1. C14H4Te12 [P-1, triclinic]: rVV10 heat of formation 0.62 eV atom⁻¹
2. MgNiC2 [P4/nmm, tetragonal]: DFT (r2SCAN) single-crystal elastic constant C44 52.11 GPa, VRH Poisson's ratio 0.295, polycrystalline longitudinal sound velocity 7.580 km s⁻¹, aggregate shear-wave velocity VS 4.084 km s⁻¹, elastic Debye temperature θD 624.5 K
3. TiNi3 [I4/mmm]: DFT (PBEsol) DOS within ~0.2 eV of EF 0.792 states/eV per atom, average electron speed at the Fermi level 2.173 10⁵ m/s
4. LuAgMo2O8 [P-3m1]: hybrid DFT (HSE06) CBM effective mass 1.91 m_e